compound  case  functional  remark  avg. NN bond length at the Ga atom [Å]  Ga offset from the regular lattice position [Å]  total magnetic moment per dopant [μ_B]  average first-nearest-neighbor (1NN) distance at the host site prior to substitution [Å]
bulk ZnSe (F-43m) in which Ga substitutes for 6.25% of the Zn (N_Ga = 1.4×10²¹ cm⁻³)  periodic array of neutral dopants, at the undoped r2SCAN lattice, site symmetry -43m  r2SCAN  not checked against measurements  2.567  0.00  0.93  2.454